cobalt aluminide (CoAl) (Pm$\bar{3}$m), phosphorus interstitial, another low site, P next to 3 Co and 2 Al, host Co displaced off the lattice sites, 1.03 Å from the nearest ideal Co site by DFT (r2SCAN) (remark: run without spin, though r2SCAN would give the crystal moments) → smallest ħω of the three localized P modes in a rigid host lattice 38 meV, P vibrational energy ħω (middle of three modes, frozen host lattice) 47 meV, energy of the highest of the three local vibrational modes of P in a frozen host lattice 72 meV
Ni (Fm-3m), interstitial P, ferromagnetic, most stable site, P next to 6 Ni by RPBE → smallest ħω of the three localized P modes in a rigid host lattice 53 meV, P vibrational energy ħω (middle of three modes, frozen host lattice) 53 meV, energy of the highest of the three local vibrational modes of P in a frozen host lattice 53 meV